At the r2SCAN meta-GGA level, an O atom (bonded to 1 In, 2 Ga and 1 Zn; 3.93 Å from the defect) at interstitial H (charge -1; as a hydroxyl; nearest metals Ga at 2.3 Å, Ga at 2.4 Å, In at 2.7 Å, In at 2.8 Å and In at 3.0 Å) in amorphous indium gallium zinc oxide with an atomic ratio of In:Ga:Zn = 2:3:1 (remark: such values missed their lab check; a learned potential made the glass; metals trap two of the electrons, and in HSE06 such forms are almost never as stable as charge +1; includes a lasting rearrangement of the glass) shows a quadrupole coupling C_Q of ¹⁷O of 2.09 MHz and a field-gradient asymmetry η of 0.44.

At the r2SCAN+rVV10 level, the reaction HCl(g) → HCl(surface, split or whole) on α-cristobalite SiO2(101) in reconstructed form, with surface NH2, after adsorption of 4.9 HCl per nm² (1.63 nm² cell) (remark: not checked against measurements; the surface is metastable, as it has a lower form) shows a mean reaction energy (from zero up to this coverage) of -1.04 eV and a mean reaction energy (from 3.7 per nm² up to this coverage) of -1.11 eV.

According to HSE06 on r2SCAN geometries, an O atom (bonded to 3 Ga; to 2 Ga without the defect; 3.33 Å from the defect) at interstitial H (charge -1; as a hydroxyl; nearest metals Ga at 2.5 Å, Ga at 2.7 Å, Ga at 3.1 Å, Ga at 3.3 Å and Ga at 3.3 Å) in a-Ga-Zn-O (cation ratio Ga:Zn = 2:1) (remark: such values missed their lab check; a learned potential made the glass; metals trap two of the electrons; includes a lasting rearrangement of the glass) has a quadrupole coupling C_Q of ¹⁷O of 6.41 MHz.

At the r2SCAN+rVV10 level, antipolar orthorhombic (Pbca) Hf0.5Zr0.5O2 with Sn on 6.25% of the cation sites (clamped to the polar phase's (001) plane at 0% biaxial strain, in its own lowest orientation, one quasi-random Hf15Zr15Sn2O64 cell) shows a mean Bader charge of Sn of 2.60 e, a mean Bader charge of Hf of 2.73 e, a mean Bader charge of Zr of 2.69 e and a mean Bader charge of O of -1.35 e.

According to HSE06 hybrid DFT, a tin dopant on a zirconium site (SnZr) in monoclinic O2Zr in P2_1/c (net spin 1 μB at charge -1 and 0 μB at charge -2) (remark: one charge is never the lowest (negative U)) has a mass-weighted displacement ΔQ between the charge states (-1/-2) of 1.97 amu^½ Å and a largest displacement of an atom between the charge states (-1/-2) of 0.19 Å.

According to r2SCAN meta-GGA, a Zn atom (bonded to 4 O; 3.95 Å from the defect) at interstitial H (charge +1; as a hydroxyl; nearest metals Zn at 2.3 Å, In at 2.4 Å, Ga at 2.6 Å, In at 2.6 Å and Ga at 2.8 Å) in amorphous In-Ga-Zn oxide (In:Ga:Zn = 1:2:1) (remark: such values missed their lab check; a learned potential made the glass) has a quadrupole coupling C_Q of ⁶⁷Zn of 14.4 MHz and a field-gradient asymmetry η of 0.06.

At the HSE06-D3(BJ)//r2SCAN+rVV10 level, the reaction Zr(tfac)4* + 4 H* (on O) → Zr vacancy holding 4 H + Zr(tfac)4(g) (tfac = trifluoroacetylacetonate) at a top Zr atom (originally bonded to 6 O) on bare monoclinic ZrO2(-111) (1.33 nm² cell) (remark: not checked against measurements; a state may be metastable; crowded by its periodic images) shows a desorption energy of the etch product of 4.60 eV.

At the harmonic transition-state theory on RPBE//rev-vdW-DF2 level, the dissociation of adsorbed CoH(PF3)4 into adsorbed Co(PF3)4 and H on N(CH3)2-precovered Co/Si-terminated CoSi(100) (2.6 N(CH3)2/nm²) (1.56 nm² cell) (remark: may be too fast, as any rise to the separated fragments isn't counted) shows a log10 of the reaction probability per collision from the gas (300 °C, if the layer doesn't block it) of -19.5.